MoNi4Si6W (Pm) by WC (remark: doubtful: it includes the strain energy of another functional's geometry) -> alloy formation enthalpy from the Pmc21 parent compounds MoNi2Si3 and WNi2Si3 -0.151 meV atom⁻¹